First-principles data

formula	space group	theory	bulk modulus B0 [GPa]
NiMnO₂	R-3m	r²SCAN	190
YHfGe	P4/nmm	r²SCAN	92
Sc₂Hf₂GeSe₈	C2/m	r²SCAN	41
ScNb3O6	P63/mcm	PBEsol	176
CsCdP	Cmcm	r²SCAN	14
Na₂ZrSn₂O₇	P-1	r²SCAN+rVV10	73
CoSc9Ga2Ta3Nb9O48	P1	r²SCAN	189
AgAu2TaTe4	P-42m	r²SCAN+rVV10	29
CsWO₃F	P-1	r²SCAN	27
InGa₃Sb₂As₂	P2₁	r²SCAN+rVV10	61
KSc₃S₅	C2/m	r²SCAN+rVV10	49
AgCd2InSe4	I-42m	r²SCAN	51
Eu₂CBi	Cc	r²SCAN+rVV10	36
SrB₆O₁₀	P2₁	r²SCAN	162
HgOS	P2₁	r²SCAN+rVV10	32
Y2BiScS6	Ibca	r²SCAN	66
Fe20Ge3B6	Fm-3m	r²SCAN	189
GaSnSbO₆	Pnc2	r²SCAN	211
Na₄Mn₁₁O₂₄	C2/m	r²SCAN+U	68
SrThSbS	P4/nmm	r²SCAN+rVV10	70
LiNbO₂	P-6m2	r²SCAN	165
Cs11KMg2Ge16	P21	r²SCAN	13
SnSiO3	R-3	r²SCAN	41
Cu₃In(BO₃)₂	R-3	r²SCAN	113
BiF₅	Pnma	r²SCAN+rVV10	20
Li₂CdGeS₄	I-4	r²SCAN	42
MnTaTe	F-43m	r²SCAN	184
LaRu₂Si₂	I4/mmm	r²SCAN+rVV10	132
Ta3Co4Zn	R-3m	r²SCAN	212
Sc₂₃MoTeSe₂₃S₂₄	P1	r²SCAN	56
BaLa2Se4	I-42d	r²SCAN+rVV10	58
Sc₄Os₇Ge₆	Im-3m	r²SCAN	200